HgBe2SSe2 (space group P3m1); DFT-r2SCAN; electron effective mass m*: 0.18 m_0
K2Zn2PAs (space group P-6m2); DFT-PBEsol; electron effective mass m*: 0.08 m_0
Ba6MgZnSe8 (space group R32); DFT-PBEsol; electron effective mass m*: 0.80 m_0
cubic MgCaRb₂F₆ (space group #225); DFT-HSE06; electron effective mass m*: 0.48 m_0
monoclinic ZnMg₃S₂Te₂ (space group #5); DFT-r2SCAN; electron effective mass m*: 0.21 m_0
tetragonal HgNaCsO₂ (space group #107); TASK; electron effective mass m*: 0.96 m_0
monoclinic La₂Ca₂O₂S₃ (space group #12); DFT-r2SCAN; electron effective mass m*: 0.98 m_0
tetragonal AlInBeS₄ (space group #82); DFT-HSE06; electron effective mass m*: 0.28 m_0
SrPbF6 (space group P312); DFT-PBEsol; electron effective mass m*: 1.04 m_0
monoclinic Zn₃BeTeS₃ (space group #8); BLYP; electron effective mass m*: 0.22 m_0
trigonal PtSnZrS₆ (space group #156); r2SCAN+D3(BJ); electron effective mass m*: 0.59 m_0
rhombohedral Al₂In₂Sc₃N₇ (space group #166); vdW-DF-cx; electron effective mass m*: 0.39 m_0
trigonal AlGa₂ScN₄ (space group #156); DFT-r2SCAN; electron effective mass m*: 0.25 m_0
RaMg2TeS2 (space group Immm); DFT-r2SCAN; electron effective mass m*: 0.37 m_0
orthorhombic magnesium metasilicate (space group #72); DFT-PBEsol; electron effective mass m*: 0.49 m_0
cubic RhMgKH₆ (space group #216); DFT-PBEsol; electron effective mass m*: 0.52 m_0
tetragonal ZnCa₃N₂O (space group #123); LAK; electron effective mass m*: 1.05 m_0
SrSnSe2 (space group Cm); DFT-PBEsol (remark: doubtful: the gap is so narrow that the bands may be inverted); electron effective mass m*: 0.13 m_0
monoclinic ThRbCsGeS₄ (space group #10); DFT-PBEsol; electron effective mass m*: 0.69 m_0
monoclinic HgZnCd₂Be₂S₆ (space group #8); DFT-PBEsol; electron effective mass m*: 0.17 m_0
cubic ordered NaBr₀.₇₅I₀.₂₅ (space group #221); DFT-r2SCAN; electron effective mass m*: 0.32 m_0
monoclinic Hg₂Mg₂S₂SeTe (space group #8); HISS; electron effective mass m*: 0.17 m_0
rhombohedral YLiTe₂ (space group #166); DFT-PBEsol; electron effective mass m*: 0.36 m_0
monoclinic YLi₂SbTe₂Se₂ (space group #10); r2SCAN+D3(BJ)-ATM (remark: doubtful); electron effective mass m*: 0.32 m_0